Simulation summary

compound  symmetry  case  theory  result
monoclinic ordered CdSn0.5Si0.5N2  #7  -  PBE  directionally averaged hole effective mass (harmonic mean) 0.433 m_0
monoclinic Ni3Cu3Sn2  #6  +1% uniaxial strain parallel to [100]  PBEsol  calculated energy band gap 0.00 eV
monoclinic In2AlPSb2  #12  -  PET-MAD-S 1.6 (machine-learned potential)  formation enthalpy 0.00 eV atom⁻¹
Ag2Li2PF  P4mm  at 10 GPa  optB88-vdW  DOS near EF (about ±0.2 eV) 0.323 states/eV per atom